Calculated properties

r2SCAN+rVV10 gives one He atom in amorphous AlN (at one cell's lowest site, centred 2.29 Å from the nearest atom of the undisturbed glass, closest contact He to Al 2.34 Å) (remark: not checked against measurements; a learned potential made the glass) an insertion energy (from the gas phase, negative when bound) of 0.55 eV and an E_sol(with ZPE) − E_sol(without ZPE) of 0.07 eV.

PBEsol on r2SCAN geometries predicts that Pd_Si in titanium disilicide (TiSi2) (#70) (rich limits set by the pure elements or spontaneous vacancies, ignoring other compounds) (remark: not checked against measurements) has a defect formation energy of dissolved Pd, Ti-rich chemical potentials, bulk Pd reference of 0.29 eV and a defect formation energy of dissolved Pd, Si-rich chemical potentials, bulk Pd reference of 1.30 eV.

PBE0-D3(BJ) on r2SCAN+rVV10 geometries predicts that one H2 molecule in non-crystalline TiO2 (at one cell's lowest site, centred 2.33 Å from the nearest atom of the undisturbed glass, closest contact H to O 2.35 Å) (remark: not checked against measurements; a learned potential made the glass) has an insertion energy (from the gas phase, negative when bound) of 0.14 eV.

r2SCAN on r2SCAN+rVV10 geometries predicts that one CH4 molecule in a-SiCN:H with 21 at.% H (modeled as Si46N32C26H28) (at one cell's lowest site, centred 1.74 Å from the nearest atom of the undisturbed glass, closest contact H to H 2.13 Å) (remark: not checked against measurements; the glass is a bond-switching model; bonds of the glass change; for the intact gas, which may also react with the glass; counted from a lower form of the glass) has an insertion energy (from the gas phase, negative when bound) of -0.02 eV.

DFT-r2SCAN predicts that B trapped at a vacancy in Cu (Fm-3m) (B next to 12 Cu, including the vacancy's formation, B taken from α-rhombohedral B) (remark: not checked against measurements) has an E_sol (no ZPE) of 1.80 eV.

PBEsol on rescaled r2SCAN geometries gives C_i in platinum (Pt) (#225) (most stable site, C next to 4 Pt, C taken from CH4 with release of H2) (remark: the same calculation in r2SCAN missed its lab check on heats of solution; run without spin, though r2SCAN would give the crystal moments) an E_sol (no ZPE) of 3.20 eV and a solution energy E_sol with r²SCAN ZPE of 2.67 eV.

RPBE on r2SCAN geometries predicts that Ru on Ta's site in TaN (P-6m2) (rich limits set by the pure elements or spontaneous vacancies, ignoring other compounds) (remark: not checked against measurements) has a defect formation energy of dissolved Ru, Ta-rich chemical potentials, bulk Ru reference of 3.60 eV and a defect formation energy of dissolved Ru, N-rich chemical potentials, bulk Ru reference of 1.71 eV.

DFT-r2SCAN gives an interstitial Mo atom in amorphous hydrogenated silicon nitride, a-SiN:H, containing 20 at.% H (charge +3, Fermi level at mid-gap, mean over cells' lowest sites) (remark: not checked against measurements; the glass is a bond-switching model; the guest binds to a flaw of the glass in some cells) a formation energy in the Mo-rich limit (bulk Mo reference) of 5.84 eV and a solution energy relative to a free Mo atom of 0.23 eV.

PBEsol on rescaled r2SCAN geometries predicts that one H atom captured by the Al monovacancy in niobium trialuminide (NbAl3) (#139) (the lowest of the inequivalent Al sites, H next to 2 Nb and 2 Al, including the vacancy's formation, H taken from H2 gas, removed Al referred to the pure element) (remark: not checked against measurements) has an E_sol (no ZPE) of 1.79 eV.

r2SCAN+rVV10 on rescaled r2SCAN geometries predicts that the Cl–vacancy complex in wolfram (W) (#229) (Cl next to 9 W, including the vacancy's formation, Cl taken from Cl2 gas) (remark: not checked against measurements) has an E_sol (no ZPE) of 4.36 eV and a solution energy E_sol with r²SCAN ZPE of 4.38 eV.

r2SCAN+rVV10 on r2SCAN geometries gives an extra Li atom in ordinary-density amorphous SiO2 built by bond switching (charge +1, Fermi level at mid-gap, mean over cells' lowest sites) (remark: not checked against measurements; the glass is a bond-switching model) a formation energy in the Li-rich limit (bulk Li reference) of -1.83 eV and a solution energy relative to a free Li atom of -3.45 eV.

DFT-r2SCAN predicts that one O atom captured by the Ti monovacancy in titanium diboride (TiB2) (#191) (O next to 2 B, including the vacancy's formation, O taken from O2 gas, removed Ti referred to the pure element) (remark: not checked against measurements) has an E_sol (no ZPE) of 5.64 eV and a zero-point-corrected energy of solution ΔE_sol of 5.69 eV.